DFT results

ScAlSe2Te (Imm2); rVV10 (remark: doubtful: it includes the strain energy of another functional's geometry); mixing energy relative to Sc2Se2Te and Al2Se2Te in the Immm structure: 32.63 meV per atom